Calculated properties

Cd6HgSe3Te4 in R3m was studied in r²SCAN, where its E_form equals -0.57 eV atom⁻¹.
PdPt3Ag2S6 in C2/m was studied in MACE-MPA-0 (machine-learned potential), where its E_form equals -0.31 eV atom⁻¹.